Calculated properties

With HISS, we obtain for Ta3VCrN5 (R3m) an average DOS within approximately ±0.2 eV of the Fermi level of 0.175 states/eV per atom, a spin polarisation in the vicinity of the Fermi level of -41.46 % and a maximum site-projected spin moment of 2.544 μ_B.
Calculations on MgAgScSe3 (Cm) with HSE06 hybrid DFT (remark: doubtful) yield a hole conductivity effective mass (directional harmonic mean) of 1.286 m₀.